First-principles data

## rhombohedral BaAgZn2 in R-3m, no. 166, (11-20) surface plane, 9.0 Å slab
HSE06 results
DOS near EF (about ±0.2 eV): 0.519 states/eV per atom

## tetragonal YPd7Si2 in I4/mmm, no. 139
r2SCAN+D3(BJ) results
DOS near EF (about ±0.2 eV): 0.280 states/eV per atom